First-principles data

Task: estimate the PBEsol result for a neutral N interstitial in PtCu8 in I4/mmm (27-atom cell, from the pure elements).
Answer: defect formation energy 2.05 eV

Task: estimate the PBEsol result for neutral antisite Ag on the Mg sublattice in ZnAg3Sc2Mg2 in No. 115 (vs. pure elements, 32 atoms/cell).
Answer: defect formation energy 0.42 eV

Task: estimate the PBEsol result for a neutral Zn vacancy (next to 3 S and 1 Se) in Zn3Mg2S4Se in No. 8 (vs. pure elements, 30 atoms/cell).
Answer: defect formation energy 4.04 eV

Task: estimate the PET-OMat-S (machine-learned potential) result for neutral antisite In on the Ga sublattice (site 2 of 5) in Ga7InBa2 in No. 115 (vs. pure elements, 30 atoms/cell).
Answer: defect formation energy 0.15 eV